{"compound": "AlP", "space_group": "#136", "system": "(001) surface, thickness t = 11.7 Å", "method": "rSCAN", "VBM depth below vacuum [eV]": 5.90}
{"compound": "CdI2", "space_group": "P-3m1", "system": "sheet, 4 layers", "method": "HSE06+D3", "VBM depth below vacuum [eV]": 7.00}
{"compound": "TiTl₂LiCl₆", "space_group": "#148", "system": "(10-10) surface, thickness t = 4.0 Å", "method": "r2SCAN+rVV10", "VBM depth below vacuum [eV]": 4.68}
{"compound": "SnHf₂S₄Se₂", "space_group": "#8", "system": "two-dimensional crystal, 2-layer stack", "method": "mTASK", "remark": "doubtful", "VBM depth below vacuum [eV]": 6.42}
{"compound": "CdZn₂Te₃", "space_group": "#36", "system": "(100) surface, thickness t = 13.1 Å", "method": "HSE06", "VBM depth below vacuum [eV]": 5.88}
{"compound": "SiSn", "space_group": "I213", "system": "(110) surface, 10.1 Å film, hydrogen-capped", "method": "MGGAC", "VBM depth below vacuum [eV]": 4.83}
{"compound": "PdK₂S₂", "space_group": "#36", "system": "(010) surface, thickness t = 5.7 Å", "method": "r2SCAN", "VBM depth below vacuum [eV]": 2.86}
{"compound": "ScOCl", "system": "two-dimensional crystal", "method": "PBEsol", "VBM depth below vacuum [eV]": 8.29}